{"formula": "Al2ScY2", "sg": "Immm", "xc": "r2SCAN", "average partial charge on yttrium by Bader partitioning [e]": 1.43, "average partial charge on scandium by Bader partitioning [e]": 1.08, "average partial charge on aluminum by Bader partitioning [e]": -1.97}